First-principles data

compound; case; method; remark; infrared intensity (per cell, field normal to the surface) [km/mol]
(101) surface of α-cristobalite SiO2 with 4.9 Q³ silanols/nm²; band of the umbrella of CH3 bonded to C (3 modes per cell) at the reacting site after the step O-HfCl3* + tBuOH → O-HfCl2(OtBu)* + HCl (earlier: HfCl4 binds at O-H and loses Cl as HCl), supercell cross-section 1.6 nm²; DFT-PBEsol; "not checked against measurements; the product may have lower forms"; 20